## dissociative electron attachment to gas-phase AlClBr yielding Cl⁻ and AlBr
ωB97M-V//ωB97X-D3(BJ) results
remark: not checked against measurements
thermodynamic threshold (T = 0 K): -0.71 eV

## monoclinic HfO2, complex formed by interstitial O and interstitial O, defect charge -1, electron spin 1/2, point symmetry ~C1
PBEsol on HSE06 geometries results
remark: this charge is never the stable one
sum of Hf atomic spin populations: -0.02 electrons
sum of O atomic spin populations: 1.02 electrons

## gaseous SrF⁺, singlet, cation of: strontium monofluoride
ωB97X-D3(BJ) results
zero-point energy correction: 0.036 eV
ω_harm: 576 cm-1

## *N2H4 + *F → *NH2NH + *HF on Ir(211)
optB88-vdW//rev-vdW-DF2 results
remark: not checked against measurements
ΔE_rxn (species adsorbed separately): 0.37 eV

## α-AlF3(01-12) with a single AlF3 ad-unit, reaction Al* + 3 F* + H(Me2amd)(g) → AlF2(Me2amd)(g) + HF(g) (Me2amd = N,N'-dimethylacetamidinate) at the added Al atom (originally bonded to 5 F), cell area 1.92 nm²
ωB97M-V//r2SCAN+rVV10 results
remark: r2SCAN+rVV10 missed its lab check on which materials etch
overall reaction energy, normalised to the number of atoms removed: 2.92 eV

## gaseous Zn(C2H5)F
PBE0-D3(BJ) results
center-to-ligand Zn-C distance: 1.913 angstrom
center-to-ligand Zn-F distance: 1.744 angstrom
IAO partial charge of the central Zn atom: 1.29 e
q(Zn) from Bader analysis, central atom: 1.02 e

## amorphous Ta2O5 with 4.7 OH per nm², reaction O-H* + MoOF4 → O-MoOF3* + HF, 1.27 nm² cell, gas at 10 Pa
transition-state theory on rev-vdW-DF2//r2SCAN+rVV10 results
remark: this method missed its lab check on sticking probabilities; a lower path may exist; a proton moves first, over the path's highest saddle; includes a surface proton's move; one patch of a glass that a learned potential made; the slab has a lower form; with estimated vibrations
Arrhenius activation energy of the surface reaction starting from the adsorbed state at 250 °C: 0.47 eV
lg(k/s⁻¹) for the reaction starting from the adsorbed state, 250 °C: 7.7

## MoN (Pnma), Ru substitutional on N, rich conditions defined by equilibrium with the elemental solids or by vacancy formation energies falling to zero, other intermetallic or compound phases disregarded
r2SCAN results
remark: not checked against measurements; the perfect host can distort, which makes this less sure
E_sol(Ru), Mo-rich, μ_Ru = E_bulk(Ru): 6.00 eV
E_sol(Ru), N-rich, μ_Ru = E_bulk(Ru): 7.03 eV

## calcium- and zirconium-codoped wurtzite GaN, with 25% and 25% of cation sites occupied, respectively, fully relaxed Ga24Ca12Zr12N48 supercell, one special quasi-random structure
PBEsol results
remark: the same calculation in r2SCAN+rVV10 missed its lab check
high-frequency relative permittivity ε_∞ perpendicular to c: 6.57
electronic dielectric constant along [0001]: 6.72

## amorphous FeSi2, melt-quenched, begun with parallel moments
PBEsol results
remark: a learned potential made the glass
N(E_F): 0.32 states/(eV atom)
energy above the P4/mmm crystal: 0.210 eV/atom

## Ru(0001), with a full layer of H in fcc hollows, (cyclopentadienyl)tris(dimethylamido)hafnium adsorbed, 1.01 nm² cell
r2SCAN+rVV10 results
remark: a lower, reacted state exists
change in surface dipole moment per simulation cell upon adsorption (positive when its positive end faces outward): 0.42 e Å
work function change ΔΦ on adsorption: -0.75 eV
ZPVE contribution to the adsorption energy: 0.01 eV
harmonic-limit adsorption entropy at 250 °C, 1 bar: -216 J/(mol K)

## α-quartz SiO2, complex formed by an As substitutional on Si and a Ge substitutional on Si, charge 0, spin 1/2, about C1 symmetry, nucleus: Si with 4 O at 1.61 to 1.62 Å, 3.18 Å from the atom with the most spin
DD-PBE0 on HSE06 geometries results
remark: this charge is never the stable one
integrated spin magnetization in the atom's Voronoi volume: 0.004 electrons